First-principles data

Compound & System & Method & Remark & Co-adsorption energy of both molecules before reaction (negative if bound) [eV] \\
\hline
amorphous SiO2 with 4.1 OH per nm² & etch step (*O)3SiF + H2O(g) + H2O(g) → (*O)2SiF(OH) + *OH + H2O(g) (H2O breaking the Si-O back bond, with a second H2O as the proton's relay), at the Si that starts bonded to F at 1.58, O at 1.60, O at 1.61 and O at 1.63 Å, whose 1.61 Å bond breaks, 1.45 nm² cell & rev-vdW-DF2//r²SCAN+rVV10 & not checked against measurements; one patch of a glass that a learned potential made; one site of one small amorphous model; the reference surface relaxed to a lower form; the surface is metastable, as it has a lower form & -1.17 \\